First-principles data

monoclinic Pd2Co3NiO6 (100) surface (space group C2/m, monoclinic), film thickness 7.1 Å; PBE (remark: doubtful); average DOS within approximately ±0.2 eV of the Fermi level 0.468 states/eV per atom
tetragonal VCo3 (space group I4/mmm, tetragonal); rev-vdW-DF2; average DOS within approximately ±0.2 eV of the Fermi level 1.157 states/eV per atom; mean magnitude of the group velocity on the Fermi surface 2.313 10⁵ m/s; spin polarization P close to the Fermi level -17.35 %; max. atomic spin moment ms 0.906 Bohr magnetons
rocksalt ZrN; rVV10; average DOS within approximately ±0.2 eV of the Fermi level 0.340 states/eV per atom; mean magnitude of the group velocity on the Fermi surface 9.986 10⁵ m/s
tetragonal MoGeSi (110) surface (space group I4mm, tetragonal), film thickness 4.6 Å; BLYP; average DOS within approximately ±0.2 eV of the Fermi level 0.722 states/eV per atom